Computed values

1. normal spinel manganese gallate: r²SCAN lowest zone-center optical phonon frequency 136 cm⁻¹
2. monoclinic NiCu2SiO5 in #12: r2SCAN+U lowest zone-center optical phonon frequency 114 cm⁻¹
3. monoclinic Mo3GdBaKO12 in #9: r2SCAN+U lowest zone-center optical phonon frequency 60 cm⁻¹
4. K2SeS2 in Cmc21: r2SCAN+rVV10 lowest zone-center optical phonon frequency 71 cm⁻¹, max. Gamma-point phonon frequency (incl. LO/TO splitting) 377 cm⁻¹, mean polar phonon frequency 123 cm⁻¹
5. fingerite (V6Cu11O26): r2SCAN+U lowest zone-center optical phonon frequency 54 cm⁻¹
6. BaMg2O3 in Immm: r²SCAN lowest zone-center optical phonon frequency 110 cm⁻¹, highest Γ-point phonon frequency without LO–TO splitting 526 cm⁻¹
7. monoclinic CuCa5O6 in #12: r2SCAN+U lowest zone-center optical phonon frequency 74 cm⁻¹
8. Mg2MnSnO6 in R3: r²SCAN lowest zone-center optical phonon frequency 189 cm⁻¹
9. tetragonal HgAgLiI4 in #82: r2SCAN+rVV10 lowest zone-center optical phonon frequency 26 cm⁻¹, max. Gamma-point phonon frequency (incl. LO/TO splitting) 317 cm⁻¹
10. tetragonal FeCa2LiN2 in #136: r²SCAN lowest zone-center optical phonon frequency 141 cm⁻¹
11. orthorhombic RhFeZnO4 in #74: r2SCAN+U lowest zone-center optical phonon frequency 131 cm⁻¹
12. FeSbO4 in Cmmm: r2SCAN+U lowest zone-center optical phonon frequency 134 cm⁻¹
13. monoclinic Nb2MnMg2O8 in #15: r2SCAN+U lowest zone-center optical phonon frequency 98 cm⁻¹
14. tetragonal MnZn3S4 in #121: r²SCAN lowest zone-center optical phonon frequency 91 cm⁻¹
15. AlTi2O5 in Cmcm: r2SCAN+U lowest zone-center optical phonon frequency -667 cm⁻¹
16. monoclinic VCrLaCaO6 in #7: r2SCAN+U lowest zone-center optical phonon frequency 93 cm⁻¹
17. triclinic V6Fe4Mn3O24 in #2: r2SCAN+U+rVV10 lowest zone-center optical phonon frequency 89 cm⁻¹
18. tetragonal InZn2AgTe4 in #121: r2SCAN+rVV10 lowest zone-center optical phonon frequency 40 cm⁻¹, max. Gamma-point phonon frequency (incl. LO/TO splitting) 193 cm⁻¹
19. orthorhombic RhCa2BaO5 in #71: r²SCAN lowest zone-center optical phonon frequency 75 cm⁻¹
20. orthorhombic barium monoferrite in #36: r2SCAN+U lowest zone-center optical phonon frequency 68 cm⁻¹
21. tetragonal Y3Ge2 in #127: optB86b-vdW lowest zone-center optical phonon frequency 95 cm⁻¹, highest Γ-point phonon frequency without LO–TO splitting 190 cm⁻¹
22. orthorhombic TiNaF4 in #60: r2SCAN+U lowest zone-center optical phonon frequency 47 cm⁻¹
23. orthorhombic copper tetraborate in #63: r2SCAN+U lowest zone-center optical phonon frequency 145 cm⁻¹
24. tetragonal SnZnTl2S4 in #121: r2SCAN+rVV10 lowest zone-center optical phonon frequency 16 cm⁻¹, max. Gamma-point phonon frequency (incl. LO/TO splitting) 378 cm⁻¹